Simulation summary

When S substituting for O (site 1 of 3) in Y3O4Cl in Cmcm (1 in 16) is calculated with DFT-LDA (remark: doubtful: it includes the strain energy of another functional's geometry), the substitutional energy is 3.21 eV.